First-principles data

C10H8ClN3O2Zn (P-1)
functional: r2SCAN+rVV10 shifted to the HSE06 gap
refractive index for 589 nm light polarised at an angle of 29° to the a-axis: 1.59
principal index of refraction at λ = 589 nm with vibration direction 39° from c: 1.88
index of refraction at 42° to the b-axis for a wavelength of 589 nm: 2.08

La$_{2}$AgSn$_{2}$ (P4/mbm)
functional: r2SCAN
imaginary dielectric function ε$_{2}$ (interband only) at 3 eV: 13
imaginary dielectric function ε$_{2}$ (interband only) at 5 eV: 7.8